## CdHgSSe (R3m, rhombohedral), [0001] axis strained by +2.4%, remaining dimensions unchanged
Stillinger-Weber (force field) results
remark: without LO-TO splitting
highest Γ-point phonon frequency: 336 cm⁻¹

## ReSeTe (P-3m1)
PBE results
DOS near E$_F$ (about ±0.2 eV): 0.731 states/eV per atom

## cubic double perovskite Ba$_2$O$_6$ScTa
r²SCAN results
volume: 14 Å^3/atom

## BaHf$_2$O$_6$Pb (I4mm, tetragonal)
PBE results
ΔH$_f$: -3.0 eV per atom

## FeInO$_3$ (R32, rhombohedral)
PBEsol+U results
magnetization M: 0.0 μB per atom

## Cs2AuMnCl6 (P-3m1), at 2 GPa
RPBE results
magnetization M: 0.4 μB per atom

## AlGaO$_3$ (R3c, rhombohedral), (0001) biaxial strain, ε = +2.4%
PBEsol results
lattice parameter a: 5.008 angstrom
lattice parameter c: 13.01 angstrom
ρ: 5.103 g/cc
average nearest-neighbor distance: 1.913 angstrom
shortest center-to-vertex distance in the O coordination polyhedron: 1.905 angstrom
longest center-to-vertex distance in the O coordination polyhedron: 2.118 angstrom

## S$_4$SnW (P$\bar{6}$m2, hexagonal), (0001) biaxial strain, ε = -2.4%
PBE+D3(BJ) results
perpendicular strain ε$_⊥$ along the (0001) normal: 0.764 %

## SnGePb4 (P3m1)
PBE+D3(BJ) results
DOS near E$_F$ (about ±0.2 eV): 0.225 states/eV per atom

## α-HNaO (Cmcm, orthorhombic)
PBE results
average high-frequency dielectric constant: 2.337

## NbSe$_2$, 2D form
PBE results
workfunction: 5.5 eV

## Ba2SiMnS6 (P-3m1)
AM05 results
magnetization M: 0.3 μB per atom

## CoCu2 (I4/mmm)
r²SCAN results
remark: doubtful: the run may have ended in a false, metastable or unconverged electronic or spin state
magnetization M: 0.6 μB per atom

## sarcopside-type Ni$_3$O$_8$P$_2$ (P2$_1$/c, monoclinic), +2% uniaxial deformation along [010]
PET-OMat-S (machine-learned potential) results
E$_{strain}$: 2.427 meV/atom
uniaxial stress (tension positive): 3.538 GPa

## Hf$_3$N$_2$Zr (Amm2, orthorhombic), +1.2% uniaxial deformation along [001]
LDA results
DOS near E$_F$ (about ±0.2 eV): 0.447 states/eV per atom

## Rh2As (Fm-3m)
optB86b-vdW results
DOS near E$_F$ (about ±0.2 eV): 0.363 states/eV per atom
average Fermi velocity: 7.737 10⁵ m/s
Hill-averaged shear modulus G$_H$: 73.99 GPa
aggregate Young's modulus Y (VRH): 198.1 GPa
elastic stiffness c11: 363.8 GPa
elastic stiffness c12: 124.7 GPa